a-InGaZnO (In:Ga:Zn = 2:3:1), O atom (bonded to 1 In and 2 Ga; 3.21 Å from the defect) at an O vacancy with one H 2.6 Å away (charge -1; as H on metal; the missing O was bonded to 3 In; the metals nearest to the vacant site are In at 1.5 Å, In at 2.0 Å, In at 2.3 Å, Ga at 3.1 Å and Zn at 3.2 Å)
functional: HSE06 on r2SCAN geometries
remark: such values missed their lab check; a learned potential made the glass; metals trap two of the electrons, and in HSE06 such forms are almost never as stable as charge +1
nuclear quadrupole coupling constant C_Q of ¹⁷O: 6.09 MHz

amorphous In-Ga oxide (In:Ga = 3:1), O atom (bonded to 2 In and 1 Ga; 2.88 Å from the defect) at interstitial H (charge +1; as a hydroxyl; nearest metals In at 2.5 Å, In at 2.7 Å, In at 2.9 Å, In at 3.0 Å and In at 3.1 Å)
functional: r2SCAN meta-GGA
remark: such values missed their lab check; a learned potential made the glass
nuclear quadrupole coupling constant C_Q of ¹⁷O: 5.79 MHz
quadrupole asymmetry parameter η: 0.38

amorphous InGaO_x (In/Ga = 2/1), O atom (neighbours In at 2.11 Å (which has 6 O), In at 2.18 Å (4 O), In at 2.24 Å (5 O), In at 2.52 Å (7 O); 3.46 Å from the defect) at an O vacancy holding one H (charge -1; as H on metal; the missing O was bonded to 2 In and 2 Ga; nearest metals In at 1.6 Å, In at 2.0 Å, Ga at 2.2 Å, Ga at 3.0 Å and Ga at 3.3 Å)
functional: r2SCAN meta-GGA
remark: such values missed their lab check; a learned potential made the glass; it may ionize in a larger cell; metals trap two of the electrons, and in HSE06 such forms are almost never as stable as charge +1; includes a lasting rearrangement of the glass
nuclear quadrupole coupling constant C_Q of ¹⁷O: 1.80 MHz
quadrupole asymmetry parameter η: 0.85

amorphous GaZnO_x (Ga/Zn = 2/1), O atom (bonded to 3 Ga; 3.20 Å from the defect) at interstitial H (charge +1; as a hydroxyl; nearest metals Ga at 2.3 Å, Ga at 2.5 Å, Ga at 2.5 Å, Ga at 2.7 Å and Zn at 2.8 Å)
functional: r2SCAN meta-GGA
remark: such values missed their lab check; a learned potential made the glass; includes a lasting rearrangement of the glass
nuclear quadrupole coupling constant C_Q of ¹⁷O: 6.43 MHz
quadrupole asymmetry parameter η: 0.36